Q: What does optB88-vdW//rev-vdW-DF2 give for CH3CH2NHCH3 adsorbed on Ni/Si-terminated NiSi(111) (remark: the same calculation in rev-vdW-DF2 missed its lab check)?
A: The adsorption energy (negative values indicate binding) is -1.60 eV and the formation energy w.r.t. CH₄(g) + NH₃(g) + H₂(g) is 0.83 eV.

Task: estimate the PBEsol on r2SCAN+rVV10 geometries result for an isolated slab with 3 metal-atom layers built from bulk P42/nmc Hf₀.₅Zr₀.₅O₂ in the (101) orientation (indexed with a = 3.6 Å, b = 3.6 Å, c = 5.2 Å, Hf and Zr on alternating planes, each surface with 4 × (2 F in place of one O) per 45 Å²) (remark: not checked against measurements).
Answer: relative energy of the parent bulk polymorph, referenced to bulk monoclinic P21/c 106.6 meV per cation

Task: estimate the rev-vdW-DF2 result for a 3-atom ruthenium cluster adsorbed on the (2×1)-reconstructed Si(100) surface passivated by one NH₂ and one H per dimer, with all NH₂ aligned on one side of the row (lowest-energy structure found, surface reactions included) (remark: the same calculation in r2SCAN+rVV10 missed its lab check; may include a change of the surface itself; an atom lies within the surface; it reacts with the surface, and a lower structure may well be missing).
Answer: E_b/n relative to isolated adatoms (positive = attractive) 0.53 eV, per-atom energy with the bulk metal as zero 1.20 eV and E_b/n relative to isolated gas-phase atoms (positive = bound) 5.96 eV

Task: estimate the B2GP-PLYP-D3(BJ)//ωB97X-D3(BJ) result for the process ZnH(NiPr₂)(g) + e⁻ → ZnH(g) + NiPr₂⁺(g, rearranged) + 2e⁻ (remark: not checked against measurements).
Answer: 0 K thermochemical threshold energy 8.21 eV

Q: What does DD-PBE0 on HSE06 geometries give for an Al–O defect pair (Al_Ga–Oᵢ) in monoclinic InGaZnO₄ in P2/m (Ga and Zn ordered in rows, charge +1, spin 1/2, about Cs symmetry, nucleus: O with 1 Zn at 2.00 Å and 3 In at 2.15 to 2.18 Å, 3.77 Å from the atom with the most spin, mean of 2 alike)?
A: The a_iso(¹⁷O) is -5.28 MHz, the ¹⁷O anisotropic HFCC A_aniso (A∥ = A_iso + 2A_aniso) is -4.81 MHz, the eQV_zz/h at the ¹⁷O nucleus is 0.81 MHz and the Voronoi spin population of the atom is 0.027 electrons.

Q: What does ωB97M-V//ωB97X-D3(BJ) give for gaseous Ni(C2Me2)(CO)3 (name: (2-butyne)tricarbonylnickel)?
A: The C(2p) character of the attached electron's orbital after anion fragmentation is 64 %, the O(2p) character of the attached electron's orbital after anion fragmentation is 23 %, the fraction of the fragmented anion's excess-electron orbital lying outside the occupied free-atom shells is 11 % and the square root of the mean-square radius of the fragmented anion's excess-electron orbital is 2.3 Å.

Q: What does harmonic transition-state theory on optB88-vdW//rev-vdW-DF2 give for *HCN → *CH + *N on theta-CuAl₂(001) (Al-terminated) (remark: the same calculation in rev-vdW-DF2 missed its lab check on barriers; the surface itself rearranges)?
A: The log10(k_1/s⁻¹), forward step, T = 200 °C is 3.5, the log10(k_1/s⁻¹), forward step, T = 300 °C is 5.2 and the log10(k_1/s⁻¹), forward step, T = 400 °C is 6.4.

Q: What does r²SCAN give for an extra F atom in amorphous Ti35Si22N43 (in one cell, at the most stable site, with nearby atoms Ti 1.99, Ti 2.10, N 2.69 Å away, without zero-point energy) (remark: not checked against measurements; a learned potential made the glass)?
A: The dissolution energy per atom from gaseous F₂ at the most stable site is -4.67 eV.

Q: What does HSE06 + Boltzmann transport with a constant mean free path give for LaOs4Sb12 in Im-3 (r2SCAN structure) (remark: not checked against measurements)?
A: The orbital MR (B ⊥ I, Bλ = 100 T nm, three-axis average) is 2.5 %, the orbital MR (B ⊥ I, Bλ = 1000 T nm, three-axis average) is 58 %, the longitudinal orbital MR ratio [ρ(B) − ρ(0)]/ρ(0) at Bℓ = 100 T nm, three-axis mean is 1.3 % and the longitudinal orbital MR ratio [ρ(B) − ρ(0)]/ρ(0) at Bℓ = 1000 T nm, three-axis mean is 24 %.

Task: estimate the r2SCAN + Landauer transport result for the Σ43 (335)[1-10] symmetric tilt grain boundary in fcc Ag (remark: this method missed its lab check; a lower structure may exist; may depend on the cell's size).
Answer: RA 0.124 fΩ m², average probability of electron reflection 9.66 % and area-normalised Landauer conductance, G/A 0.7818 ×10¹⁵ S/m²

Task: estimate the scalar-relativistic r2SCAN result for a single gas-phase pair of neutral Rb and Au atoms (most stable electronic state found within the spin-unrestricted approach).
Answer: net number of unpaired spins at a separation of 1.5 Å 0.00, net number of unpaired spins at a separation of 1.6 Å 0.00, net number of unpaired spins at a separation of 1.8 Å 0.00, net number of unpaired spins at a separation of 2 Å 0.00, net number of unpaired spins at a separation of 2.2 Å 0.00 and net number of unpaired spins at a separation of 2.4 Å 0.00

Q: What does LAK on r2SCAN geometries give for the metal atom (of those within 4 Å) whose 1s level changes most at an O vacancy (charge +2) in amorphous In-Ga-Zn-O (In:Ga:Zn = 4:2:3) (remark: such values missed their lab check, which had only other elements; a learned potential made the glass; some sites include a lasting rearrangement of the glass)?
A: The mean magnitude of the ¹¹⁵In quadrupolar coupling constant C_Q over 8 sites where that atom is In is 250 MHz, the ¹¹⁵In nuclear quadrupole coupling constant C_Q (absolute value, minimum over 8 indium sites) is 164 MHz, the largest absolute ¹¹⁵In quadrupole coupling constant C_Q among 8 sites where the atom is In is 358 MHz, the variability (1 SD) in the magnitude of the ¹¹⁵In QCC (C_Q) across 8 In-occupied sites is 64 MHz, the average absolute ¹¹⁵In quadrupole coupling constant C_Q for the 3 sites where In is bonded to 4 O is 226 MHz and the average absolute ¹¹⁵In quadrupole coupling constant C_Q for the 5 sites where In is bonded to 5 O is 263 MHz.